DFT results

The neutral Si vacancy (V_Si) (4-fold site) in Ca₂Pt₄GaSi₃ (No. 115) (40-atom cell, chemical potentials of the pure elements) was studied in r2SCAN meta-GGA, where its formation energy equals 1.4 eV.

Cs substituting for Rb (Cs_Rb) (4-fold site) in Rb₂PdO₂ (No. 36) (1-in-12 replacement) was studied in r2SCAN meta-GGA, where its substitution energy equals 0.2 eV.

The neutral P vacancy (V_P) in SrRuP (No. 129) (supercell size: 24 atoms) was studied in r2SCAN meta-GGA, where its mean outward shift of the defect site's first shell of neighbours equals 0.042 Å and its largest shift of a host atom equals 0.073 Å.

The neutral Zn vacancy (V_Zn) (12-fold site) in ScCu₂Zn₁₀ (No. 2) (26-atom cell, chemical potentials of the pure elements) was studied in DFT (PBEsol), where its formation energy equals 1.2 eV.

YRh₇ (No. 225) was studied in r2SCAN meta-GGA, where its lattice constant a equals 7.799 Å.

N substituting for O in RbAgO2 (C2/c) (1 in 16) was studied in DFT (PBEsol), where its calculated widest gap near the Fermi level equals 0.837 eV and its calculated gap between filled and empty levels equals 0.837 eV.

A (100)-oriented film of Pd₄AgSn (about 8 Å thick, orientation given in the ordered crystal's axes, with gold in place of the outermost palladium) was studied in HSE06 hybrid DFT, where its calculated band gap equals 0.0 eV.

Within HSE06+D3, a two-dimensional crystal of ScTaS₄ (No. 10) (layer count 2) is found to have a mean distance to the nearest neighbour of 2.451 Å, a height between the outermost atoms of 8.832 Å and a mean spacing of the layers of 5.967 Å.

Within r2SCAN meta-GGA, BaSrSbI (No. 160) is found to have a formation energy of -1.7 eV/atom.

Within HSE06 hybrid DFT, the Ag₂Zn₈Ga (001) surface (No. 12) (slab thickness = 19.0 Å) is found to have a calculated band gap of 0.0 eV.

the Ni₄Au₃ (100) surface (No. 139) (slab thickness = 5.5 Å) was studied in vdW-DF2, where its work function equals 4.8 eV.

Within r2SCAN meta-GGA, the Co₂Pt₃Ni (0001) surface (No. 164) (slab thickness = 12.9 Å) is found to have a mean distance to the nearest neighbour of 2.569 Å, a distance between the film's outermost nuclei of 10.72 Å and a shortest distance between two atoms of 2.522 Å.

Within r2SCAN meta-GGA, a neutral Ta-on-Mo antisite (Ta_Mo) in TaMo₂ (No. 139) (supercell size: 27 atoms) is found to have a mean outward shift of the defect site's first shell of neighbours of 0.023 Å and a largest shift of a host atom of 0.024 Å.

Within DFT (PBEsol), the CaCuIn (101̄0) surface (No. 189) (slab thickness = 6.4 Å) is found to have a surface energy of 1.0 J/m2.

Within SCAN+rVV10, a two-dimensional crystal of Hf₂TaS₄Se₂ (No. 12) (layer count 2) is found to have a work function of 5.2 eV.

Pb substituting for Mo (Pb_Mo) in Mo₂C (dimolybdenum carbide) (No. 162) (1-in-18 replacement) was studied in DFT (PBEsol), where its substitution energy equals 4.2 eV.